wurtzite zinc(II) oxide [P6₃mc], nearest-neighbor Mg_Zn–Ag_Zn pair, charge 0, spin 1/2, about C1 symmetry, nucleus: Zn with 4 O at 1.96 to 1.99 Å, 3.06 Å from the atom with the most spin
functional: DD-PBE0 on HSE06 geometries
remark: the isotropic part lacks core polarization
isotropic hyperfine coupling constant of ⁶⁷Zn: -5.53 MHz
axial component (A∥ − A_iso)/2 of the ⁶⁷Zn hyperfine tensor: 0.69 MHz